- bare, unpassivated (-111) surface of the monoclinic polymorph of HfO₂, surface O atom (bonded to H and 2 Hf; 0.1 Å above the adsorbate-free surface's top heavy atom) beside reacted acetic acid (split into C2H3O2 (on Hf) and H (on O)), surface coverage 0.76 nm⁻²: r2SCAN on r2SCAN+rVV10 geometries (remark: other products may be lower) Bader charge of O (ground state) -1.29 e, Bader charge of O (with the core hole, counting its charge) -0.81 e
- uncovered (111) face of iridium, O atom (bonded to Ru) of intact adsorbed RuO4, surface coverage 0.98 nm⁻²: r2SCAN on r2SCAN+rVV10 geometries (remark: at best metastable, as a reacted form is lower) Bader charge of O (ground state) -0.56 e, Bader charge of O (with the core hole, counting its charge) -0.48 e, adsorbate's gain of Bader electrons with the core hole (which overstates the charge transfer) 0.96
- α-Al2O3 in R-3c, Pb on Al's site, charge +1: r2SCAN Bader charge of O (mean over 3 atoms 2.0 Å from the defect's centre) -1.45 e, Bader charge of O (mean over 3 atoms 2.2 Å from the defect's centre) -1.54 e, Bader charge of Al (mean over 4 atoms 2.9 Å from the defect's centre) 2.51 e, Bader charge of O (mean over 3 atoms 3.2 Å from the defect's centre) -1.67 e, Bader charge of Al (mean over 2 atoms 3.2 Å from the defect's centre) 2.51 e
- α-quartz SiO2 in P3221, P on Si's site next to a vacancy of O, charge -1, atom: O with 1 Si at 1.63 Å and 1 P at 1.67 Å, 1.5 Å from the defect: r2SCAN Bader charge of O (ground state) -1.55 e, change in the Bader charge of O (from the perfect crystal) 0.07 e